| formula | symmetry | system | theory | calculated electronic band gap [eV] |
|---|---|---|---|---|
| TiAgInSn intermetallic | Pmmm | at the lattice parameters of ZrAgInSn | HSE06 hybrid DFT | 0.0 |